First-principles data

Compound & Symmetry & System & Functional & Remark & DOS within ~0.4 eV of EF [states/eV per atom] & Near-EF spin polarization [%] & net μ_spin per cell [μ_B] & Maximum spin magnetic moment on a single atom [μ_B] \\
\hline
Al1 Co1 Pu1 & P-62m & In_Al defect, 16.7% In & DFT-r2SCAN & doubtful & 1.194 & 50.23 & 26.56 & 5.084 \\